Calculated properties

low-density amorphous InGaZnO4 (5.24 g/cm³), O atom (bonded to 2 Ga and 1 Zn; to 3 Ga and 1 Zn without the defect; 2.76 Å from the defect) at interstitial H (charge -1; as H on metal; nearest metals Ga at 1.6 Å, In at 2.7 Å, Ga at 2.7 Å, Ga at 2.9 Å and Zn at 2.9 Å)
functional: DFT-r2SCAN
remark: such values missed their lab check; a learned potential made the glass; usually not the lowest form at this charge; the sign means little, as η is near 1
quadrupole coupling C_Q of ¹⁷O: -3.48 MHz
field-gradient asymmetry η: 0.98